bare TiN(100) versus amorphous SiO2 with 4.1 OH per nm², initial uptake of MoCl5 after the inhibitor pyridine (100 Pa; a full layer wherever it stays), precursor gas at 10 Pa by transition-state theory on optB88-vdW//r2SCAN+rVV10 (no better than guessing on published processes) (remark: r2SCAN+rVV10 missed its lab check on sticking probabilities; first steps on ideal surfaces, not a film's selectivity; one patch of a glass that a learned potential made; the slab has a lower form; this approach missed its lab check on selectivity; uptake on SiO2 may be too low; uptake on TiN(100) may be too high) => orders of magnitude in uptake-rate ratio, TiN(100) over SiO2, at 250 °C 0.0